Crystal & Space group & Case & Theory & Remark & Result \\
\hline
Ta$_{2}$NbMo$_{8}$ & C2/m, no. 12 & (001) face, 13.7 Å thin film & DFT-PBEsol & - & electronic density of states near the Fermi level (within about 0.2 eV) 0.758 states/eV per atom \\
Hf$_{2}$ZnN & - & film, in (11$\bar{2}$0) orientation,, thickness: approx. 10 Å, indexing: ordered cell, substitution: Cd for outermost Zn & DFT-HSE06 & - & electronic density of states near the Fermi level (within about 0.2 eV) 0.327 states/eV per atom \\
AgCu$_{8}$ & R$\bar{3}$, no. 148 & - & BLYP & - & electronic density of states near the Fermi level (within about 0.2 eV) 0.286 states/eV per atom \\
FeCoPBr & Pmm2, no. 25 & - & rev-vdW-DF2 & - & electronic density of states near the Fermi level (within about 0.2 eV) 0.696 states/eV per atom; avg. Fermi velocity v$_{F}$ 2.238 10⁵ m/s \\
Mn$_{3}$Fe$_{4}$ & C2/m, no. 12 & - & DFT (LDA) & - & electronic density of states near the Fermi level (within about 0.2 eV) 1.482 states/eV per atom; spin polarisation in the vicinity of the Fermi level 36.53 %; highest spin magnetic moment among all atomic sites 1.939 Bohr magnetons \\
VWMoGe$_{6}$ & Fmm2, no. 42 & (100) face, 4.6 Å thin film & r2SCAN+rVV10 & - & electronic density of states near the Fermi level (within about 0.2 eV) 0.601 states/eV per atom \\
Mg$_{3}$La$_{4}$Sc & - & film, in (110) orientation,, thickness ≈ 11 Å, Y substituted for the outermost La & DFT-PBEsol & - & electronic density of states near the Fermi level (within about 0.2 eV) 1.456 states/eV per atom \\
TiNiCu$_{2}$ & P2$_{1}$/m, no. 11 & (010) face, 5.6 Å thin film & DFT-r2SCAN & - & electronic density of states near the Fermi level (within about 0.2 eV) 0.784 states/eV per atom \\
V$_{5}$Mo$_{2}$ & C2/m, no. 12 & (100) face, 9.0 Å thin film & DFT-PBEsol & - & electronic density of states near the Fermi level (within about 0.2 eV) 1.069 states/eV per atom \\
BaIrSnGe & P4/nmm, no. 129 & (100) face, 8.4 Å thin film & r2SCAN+D3(BJ) & doubtful & electronic density of states near the Fermi level (within about 0.2 eV) 0.395 states/eV per atom \\
Zr$_{4}$Co & Ibam, no. 72 & (010) face, 12.6 Å thin film & HSE12s & - & electronic density of states near the Fermi level (within about 0.2 eV) 0.811 states/eV per atom \\
Fe$_{2}$Pt$_{3}$Al & Cmmm, no. 65 & (010) face, 5.8 Å thin film & DFT-HSE06 & - & electronic density of states near the Fermi level (within about 0.2 eV) 0.283 states/eV per atom; spin polarisation in the vicinity of the Fermi level -37.55 %; highest spin magnetic moment among all atomic sites 3.528 Bohr magnetons \\
Mg$_{3}$Ag$_{3}$Zn$_{2}$ & Immm, no. 71 & - & DFT-HSE06 & - & electronic density of states near the Fermi level (within about 0.2 eV) 0.191 states/eV per atom \\
W$_{2}$MoGe$_{2}$Si$_{4}$ & I4mm, no. 107 & (110) face, 4.6 Å thin film & r2SCAN+SOC & - & electronic density of states near the Fermi level (within about 0.2 eV) 0.645 states/eV per atom \\
AuAgCu$_{2}$ & Pmmm, no. 47 & (110) face, 8.8 Å thin film & mTASK & doubtful & electronic density of states near the Fermi level (within about 0.2 eV) 0.347 states/eV per atom \\
Ta$_{2}$Al$_{3}$ & Fdd2, no. 43 & (100) face, 6.8 Å thin film & r2SCAN+SOC & - & electronic density of states near the Fermi level (within about 0.2 eV) 0.473 states/eV per atom \\
HfPd$_{3}$ & - & film, in (0001) orientation,, thickness ≈ 12 Å, Ni substituted for the outermost Pd & DFT-HSE06 & - & electronic density of states near the Fermi level (within about 0.2 eV) 0.214 states/eV per atom \\
BaAg2Sn2 & I4/mmm & (100) surface, 9.6 Å film & DFT-PBEsol & - & electronic density of states near the Fermi level (within about 0.2 eV) 0.467 states/eV per atom \\
Hf$_{3}$CoGa$_{3}$ & C2/m, no. 12 & (001) face, 12.4 Å thin film & r2SCAN+rVV10 & - & electronic density of states near the Fermi level (within about 0.2 eV) 0.724 states/eV per atom \\
PdNi4Cu4 & I4/mmm & (001) surface, 7.1 Å film & DFT-r2SCAN & - & electronic density of states near the Fermi level (within about 0.2 eV) 0.652 states/eV per atom; highest spin magnetic moment among all atomic sites 0.771 Bohr magnetons \\
YZrN2 & P4/mmm & (110) surface, 9.4 Å film & WC & - & electronic density of states near the Fermi level (within about 0.2 eV) 0.175 states/eV per atom \\
Ti$_{6}$NiAs$_{2}$ & - & film, in (10$\bar{1}$0) orientation,, thickness: approx. 12 Å, indexing: ordered cell, substitution: Zr for outermost Ti & DFT-PBEsol & - & electronic density of states near the Fermi level (within about 0.2 eV) 0.900 states/eV per atom; spin polarisation in the vicinity of the Fermi level 1.52 %; highest spin magnetic moment among all atomic sites 0.253 Bohr magnetons \\
V$_{4}$InC$_{2}$Sb & P$\bar{6}$m2, no. 187 & (11$\bar{2}$0) face, 7.7 Å thin film & r2SCAN+SOC & - & electronic density of states near the Fermi level (within about 0.2 eV) 0.717 states/eV per atom \\
MnAg3Se4 & I-42m & (100) surface, 11.7 Å film & DFT-r2SCAN & - & electronic density of states near the Fermi level (within about 0.2 eV) 0.465 states/eV per atom; spin polarisation in the vicinity of the Fermi level 44.24 %; highest spin magnetic moment among all atomic sites 3.569 Bohr magnetons \\